Ru₂PtPd (P4/mmm, tetragonal)
functional: r2SCAN
formation energy: 0.19 eV/atom

RbPSSe₂ (Immm, orthorhombic)
functional: TM
formation energy: -0.63 eV/atom

TaVSn2 (Imm2)
functional: r2SCAN+D3(BJ)
formation energy: 0.00 eV/atom

Pb₄GeS₄Se (R3m, rhombohedral)
functional: SevenNet-l3i5 (machine-learned potential)
formation energy: -0.47 eV/atom

Sr3CaS2O2 (Cmmm)
functional: r2SCAN
formation energy: -2.46 eV/atom

Ge3Si4C7 (R3m)
functional: r2SCAN
formation energy: -0.05 eV/atom

SrPdP (P6₃/mmc, hexagonal)
functional: optB88-vdW
formation energy: -1.06 eV/atom

CaIn2Te4 (Cccm)
functional: r2SCAN
formation energy: -0.83 eV/atom

In2Sb2TeS3Se2 (Pm)
functional: SCAN+rVV10
formation energy: -0.30 eV/atom

In3Al2P2Bi3 (R3m)
functional: MACE-MPA-0 (machine-learned potential)
formation energy: -0.01 eV/atom

CuGeAsTe (R3m, rhombohedral)
functional: PET-OMAD-S (machine-learned potential)
formation energy: 0.00 eV/atom

WTiSiC3 (P3m1)
functional: PBEsol
formation energy: 0.14 eV/atom